PET-MAD-S 1.6 (machine-learned potential) predicts that a neutral indium-on-yttrium antisite (In_Y) in YInGeS₄ [P2₁, #4] (relative to the pure elements, supercell of 28 atoms) has a formation energy of 4.56 eV.
r2SCAN-L predicts that a neutral Ba vacancy in BaPdGa [P63/mmc] (24-atom cell, from the pure elements) (remark: doubtful: it includes the strain energy of another functional's geometry) has a formation energy of 2.61 eV.